compound & space group & theory & transverse speed of sound in a polycrystal [km/s] & elastic Debye temperature [K] \\
\hline
ordered Ca2Pb3As3O12Br0.5Cl0.5 & P-3 & HSE06 & 1.840 & 246.2 \\
Rb2K2Cd2SnSi & Amm2 & PBEsol & 1.485 & 149.1 \\
YFe4As2 & P42/mnm & PBEsol & 3.189 & 446.9 \\
Sr4Au4BiSb & P4/m & PET-MAD-S 1.6 (machine-learned potential) & 1.353 & 148.5 \\